1. CuAu-ordered GaAs0.5Sb0.5 [#115]: PBE0 calculated smallest direct gap 1.150 eV [experiment: GaAs0.5Sb0.5 (alloy, F-43m): band gap = 0.81 eV]
2. SnO2 [#87], cell parameters taken from PbO2: DSH calculated smallest direct gap 4.156 eV [experiment: unstrained SnO2 (P42/mnm): band gap = 3.5 eV (approximate)]
3. PNO2F6 [#12], 2 GPa: rVV10 calculated smallest direct gap 3.509 eV
4. ordered Ge0.8Sn0.2Te [#166]: HISS+SOC calculated smallest direct gap 0.173 eV